Crystal & System & Method & Remark & lg(k_rev/s⁻¹) at 300 °C, site-normalised, unit coverages \\
\hline
reaction Ru(C6H6)(chd)* + O* → Ru(cyclo[CCHCHCHCHCH])(chd)* + OH* on Ru(0001) & chd: 1,3-cyclohexadiene & harmonic transition-state theory on r2SCAN+rVV10//rev-vdW-DF2 & the same calculation in rev-vdW-DF2 missed its lab check on barriers; an adsorbate's ring lies on the surface, and has nearly left its metal & -15.7 \\